## TiMoC (space group P3m1), (11-20) surface, 6.0 Å film
LDA results
DOS near EF (about ±0.2 eV): 0.898 states/eV per atom

## Cu3In2AlO6(0 1 0) surface (space group #12), 14.4 Å thick film
LDA results
remark: doubtful: it includes the strain energy of another functional's geometry
surface energy γ: 1.25 J m-2

## PbCdSSe (space group R3m), neutral Se vacancy, 28-atom cell
PBE results
average outward displacement of the defect's nearest neighbors: -0.077 Å
maximum host-atom displacement: 0.360 Å

## zinc-blende GaP (space group F-43m), (110) surface, 9.6 Å film
PBE+D3(BJ) results
electron affinity: 4.28 eV
measured: electron affinity = 3.45 eV (single crystal, (110) face, cleaved surface, approximate preliminary value, photoemission)

## RhCoAl2 (space group #123), V_Co^× center, 32-atom cell, μi = μi(pure element)
r2SCAN results
ΔEf: 1.22 eV

## Ti2Sn2S7Se (space group #156), Al_Sn center (site 2 of 2), 1/6 substitution
MACE-MPA-0+D3(BJ) (machine-learned potential) results
substitution energy: -1.07 eV

## SnSiO4(0 1 0) surface (space group #65), 9.8 Å thick film
LDA results
ionization energy: 7.49 eV

## SrCeO3 (space group #156), Ba_Sr center, 1/6 substitution
HSE06+D3(BJ) results
calculated largest eigenvalue gap in the neighborhood of the Fermi level: 3.476 eV
calculated HOMO-LUMO gap: 3.476 eV

## TiW3Al2C2 (space group #164), O_C center (site 1 of 3), O doping level: 25%
revTPSS results
DOS near EF (about ±0.4 eV): 0.495 states/eV per atom

## TiVSi4 (space group Amm2), (010) surface, 5.2 Å film
PBEsol results
surface energy γ: 2.15 J m-2

## GaInO3(0001) surface (space group #148), 9.4 Å thick film
LDA results
ionization energy: 6.76 eV

## Pb2SSe (space group P4/mmm), (110) surface, 6.1 Å film
revPBE results
remark: doubtful: it includes the strain energy of another functional's geometry
surface energy γ: 0.10 J m-2

## Si4CGe3 (space group #38), Al_Si center (next to 2 C), 1/16 substitution
PBE results
DOS near EF (about ±0.4 eV): 0.149 states/eV per atom

## LaPd2As2 (space group #139), V_Pd^× center, 25-atom simulation cell
PBE results
DOS near EF (about ±0.4 eV): 0.380 states/eV per atom

## CoNiSi2(0 1 0) surface (space group #26), 11.6 Å thick film
PBE results
work function Φ: 4.17 eV

## NiAs-type AlAs
PET-OMat-S (machine-learned potential) results
E_f: -0.20 eV per atom
measured: AlAs (cubic, F-43m): formation enthalpy = -116.3 kJ/mol (298 K)